Calculated properties

At the r2SCAN+rVV10 level, La2FeSnO6 in R-3 (remark: not the ground state) shows a mean electron effective mass of 1.80 m_e.
According to AM05, a (001)-oriented monoclinic TaV2N surface in C2/m (11.3 Å thick film) has a density of states within about 0.2 eV of the Fermi level of 0.789 states/eV per atom, a spin polarisation near the Fermi level of -13.93 % and a largest spin moment on one atom of 1.438 μB.
According to DFT-PBEsol, rhombohedral Ta4Nb3 in R-3m has a density of states within about 0.2 eV of the Fermi level of 1.365 states/eV per atom, a shear modulus (Hill average) of 55.83 GPa, a Young's modulus (Hill average) of 153.0 GPa, an elastic constant C11 of 268.9 GPa, an elastic constant C12 of 157.7 GPa and an elastic constant C13 of 163.9 GPa.
According to DFT (LDA), a (110)-oriented cubic TaFe surface in Pm-3m (10.7 Å thick film) has a work function of 4.68 eV.
According to PET-OMat-S (machine-learned potential), InSbTe2 in R3m has an elastic constant C44 of 13.93 GPa, a Poisson's ratio (Hill average) of 0.245, a longitudinal speed of sound in a polycrystal of 2.350 km/s, a transverse speed of sound in a polycrystal of 1.365 km/s and an elastic Debye temperature of 139.5 K.
According to DFT-r2SCAN, a (110) film of CuGeP2 (with a thickness of about 8 Å, orientation given in the ordered crystal's own axes) has a calculated band gap of 0.00 eV.
According to DFT-PBEsol, a (10-10)-oriented rhombohedral Rb2AuCl surface in R-3m (5.4 Å thick film) has a surface energy of 0.19 J/m2.
According to DFT-HSE06, PdNi2Sn4 in P-1 has a volume of 18.6 Å³/atom.
At the N12 level, Pb substituting for Ge in LaIr2GeP in Cmme (1 in 6) (remark: doubtful: it includes the strain energy of another functional's geometry) shows a substitution energy of 2.22 eV.
At the DFT-r2SCAN level, Cr substituting for B in cubic BAs in F-43m (1 in 27) shows a lattice constant a of 4.820 Å, a mean distance from the doped site to its 4 nearest neighbours of 2.300 Å and a change in volume per atom of 2.274 %.
According to SevenNet-0 (machine-learned potential), rhombohedral NiCuSn6 in R-3 has a formation energy of -0.06 eV/atom.
According to DFT-r2SCAN, B incorporated on the C sublattice in hexagonal Ti3AlC2 (titanium aluminium carbide 312) in P6_3/mmc (1 in every 16 substituted) has a density of states within about 0.4 eV of the Fermi level of 0.305 states/eV per atom.